Computed values

[DFT-HSE06] LiLa2CuO2S2 (space group P-4m2): computed widest gap near the Fermi level = 3.368 eV, computed gap between filled and empty levels = 3.368 eV
[DFT-HSE06] WReS4, free-standing 2D crystal: ionization energy = 6.18 eV
[DFT-HSE06] orthorhombic Mg2Zn5Te7 (space group Imm2), neutral Mg-on-Te antisite (site 4 of 4), 28-atom host supercell, chemical potentials taken from the elemental phases (remark: doubtful: it includes the strain energy of another functional's geometry): defect formation energy = 3.69 eV
[DFT-HSE06] orthorhombic Ni5Si(001) slab (space group Pmmn), thickness t = 9.8 Å (remark: doubtful: the cells may be in different spin or electronic states, so their differences needn't come from the stated change): density of states within about 0.2 eV of the Fermi level = 0.256 states/eV per atom, spin polarisation near the Fermi level = -7.91 %, largest spin moment on one atom = 0.875 μB
[AM05] tetragonal Sc8BiSb5 (space group I-4), As at the Sb position (site 1 of 2), substituted fraction x = 1/10: density of states within about 0.4 eV of the Fermi level = 0.962 states/eV per atom
[PBEsol+DMFT] trigonal MnHfSb2(10-10) slab (space group P-3m1), thickness t = 3.4 Å: largest lasting moment of a d shell in the paramagnet = 3.619 μB, largest instantaneous moment of a d shell = 3.741 μB
[GFN1-xTB (tight binding)] Si2C (space group P2/m), neutral C interstitial, 24-atom cell (remark: doubtful: it relaxed to a cell whose proportions differ from the given one's by over 8%): density of states within about 0.4 eV of the Fermi level = 0.113 states/eV per atom
[DFT-r2SCAN] cubic BaFeO3 (space group Pm-3m): density of states within about 0.4 eV of the Fermi level = 0.160 states/eV per atom, largest spin moment on one atom = 3.405 μB